Calculated properties

crystal  system  theory  remark  Zr 3d5/2 core ionization energy (relative to the vacuum level of the surface with no adsorbate, calibrated using one experimental peak) [eV]
ZrO₂(1̄11) (monoclinic, clean surface)  surface Zr atom (bonded to 6 O, and to Cl of the adsorbate; 1.2 Å below the adsorbate-free surface's top heavy atom; one of 4 alike) beside the adsorbed product of the step HfCl4 → HfCl3* + Cl*, at a coverage of 0.75/nm²  HSE06 ΔSCF on r2SCAN+rVV10 geometries  its lab check passed, but had no case like this; its calibration, in a metal, may not carry over; the product may have lower forms; less sure for a transition metal in a compound  186.94